First-principles data

sodium scandium chloride (NaScCl$_4$) [Pbcn, No. 60] | r2SCAN+rVV10 | electron occupation of the 3d subshell per scandium atom: 1.5 | electron occupation of the 3p subshell per chlorine atom: 5.5 | occupied Cl 3p band center relative to the valence band maximum: -1.37 eV